First-principles data

formula & symmetry & system & method & remark & result \\
\hline
BaNi2As2O8 & R-3 & Ir substituting for As, 1 in 8 & PBEsol+DMFT & - & largest lasting moment of a d shell in the paramagnet 1.876 μB; largest instantaneous moment of a d shell 1.910 μB \\
GaAlSSe2(010) slab & Cc & 11.5-Å-thick slab & PBEsol & - & ionization potential 5.94 eV \\
Mg2PdSn2(001) slab & I4_1/amd & 14.7-Å-thick slab & HSE06 & - & work function 4.05 eV \\
ScNbO4 & C2/c & (010) surface, 10.5 Å film & PBEsol & doubtful: the cells may differ in a second way, such as a distortion that only some of them made, so their differences needn't come from the stated change & electron affinity 3.28 eV \\